{"compound": "bare Cu(111) surface", "system": "(cyclopentadienyl)tris(dimethylamido)hafnium adsorbed on a full inhibitor layer of thiophene (bound by thiophene → C4H3S* + ½ H2; 4.7 per nm²), 1.48 nm² surface unit cell, gas-phase pressure of 10 Pa", "method": "transition-state theory on rev-vdW-DF2//r2SCAN+rVV10", "remark": "not checked against measurements; with estimated vibrations", "log10(θ) at adsorption-desorption equilibrium for the intact molecule, 250 °C, reactions ignored": -10.8}